DFT results

* bare Mo(110), surface Mo atom (bonded to 10 Mo, and to O of the adsorbate; level with the adsorbate-free surface's top heavy atom) beside intact adsorbed MoO2Cl2, coverage 0.89 per nm²: r²SCAN ΔSCF on r²SCAN+rVV10 geometries (remark: its lab check passed, but had no case like this; partly dissociated, with a bond stretched by over 18%; at best metastable, as a reacted form is lower) Mo 3d5/2 XPS peak position on a Fermi-referenced binding-energy scale calibrated with one measured line 227.93 eV, molybdenum 3d5/2 core-electron binding energy shift (ΔCEBE) from the same level in the substrate 0.03 eV, Mo 3d5/2 core-level shift excluding final-state screening, relative to the same line of the substrate 0.13 eV, final-state (screening) contribution to the Mo 3d5/2 binding energy shift from the substrate line -0.10 eV